compound  space group  case  method  remark  result
PdAgCuIn  P3m1  -  GGA-PBE  -  elastic constant C13 85.39 GPa; elastic constant C33 173.1 GPa; elastic constant C44 41.94 GPa; Poisson's ratio ν_H in the Hill approximation 0.368; polycrystalline longitudinal sound velocity 3.752 km/s; transverse elastic wave velocity in the polycrystal 1.715 km/s
(100)-oriented ThCr2Si2-type BaPd2As2 surface  -  8.9 Å thick film  vdW-DF-cx  -  density of states N(E) averaged over approximately E_F ± 0.2 eV 0.390 states/eV per atom
Hf2ZrS4Se2  C2/m  -  HSE06@PBE  -  theoretical minimum direct band gap 1.834 eV
TaW2  Fmmm  -  optB86b-vdW  doubtful: it includes the strain energy of another functional's geometry  E_form -0.1 eV atom⁻¹
(001)-oriented cubic ZrN surface  -  9.1 Å thick film  GGA-PBE  doubtful: it includes the strain energy of another functional's geometry  surface energy 1.4 J m-2
ZrWN2  P-6m2  neutral zirconium self-interstitial, relative to the pure elements, supercell of 32 atoms  GGA-PBEsol  -  formation energy 4.7 eV
YHfNi4  F-43m  -  SevenNet-0 (machine-learned potential)  -  atomic volume 14 A^3/atom
Pb6S5Se  P-3m1  (10-10) surface, 11.1 Å film  GGA-PBEsol  doubtful: it includes the strain energy of another functional's geometry  surface energy 0.5 J m-2
(110)-oriented AuCuAl4 surface  Cmme  6.6 Å thick film  r2SCAN meta-GGA  doubtful  total DOS at the Fermi energy 0.272 states/eV per atom
(11-20)-oriented K4HgP2 surface  R-3m  8.4 Å thick film  HSE06@PBE  -  theoretical minimum direct band gap 0.953 eV
InGaSeTe  P-6m2  substitutional phosphorus impurity at the tellurium site, substituted fraction x = 1/8  PBE+D3(BJ)  -  ΔE_sub 0.8 eV
(100)-oriented ordered Ga0.4Al0.6Sb surface  C2  4.9 Å thick film  r2SCAN+rVV10  doubtful: it includes the strain energy of another functional's geometry  surface energy 1.0 J m-2
(010)-oriented ordered NbAs0.5P0.5 surface  Imm2  3.4 Å thick film  GGA-PBE  -  IP 5.0 eV
Be2AlGa3O8  Pm  -  GGA-PBEsol  doubtful: it includes the strain energy of another functional's geometry  E_form -2.4 eV atom⁻¹
Nb6AlSiC4  P-6m2  Cl substituting for C (site 2 of 2), 1 in 16  r2SCAN meta-GGA  -  ΔE_sub 2.8 eV
Sn3CGe2  P3m1  (11-20) surface, 8.1 Å film  PET-MAD-S 1.6 (machine-learned potential)  -  surface energy 0.7 J m-2